DFT results

Compound	Space group	Case	Theory	Result
Li2TaNbO6	#38	+1% (001) biaxial strain, out-of-plane dimension fixed	AM05	calculated band gap 3.3 eV
pyrite-type SiAs2	Pa-3	-	PET-OMAD-S (machine-learned potential)	longitudinal speed of sound in a polycrystal 5.384 km/s; transverse speed of sound in a polycrystal 3.132 km/s; elastic Debye temperature 392.8 K